Computed values

Rb2AuCl (rubidium gold chloride) (No. 166) by HSE06 -> volume per atom 40.9 Å^3/atom
CuBC4N4 (copper(I) tetracyanoborate) (No. 215), substitutional Br on the N site, substituted fraction x = 1/16 by LDA -> theoretical energy separation between the highest filled and lowest empty states 0.740 eV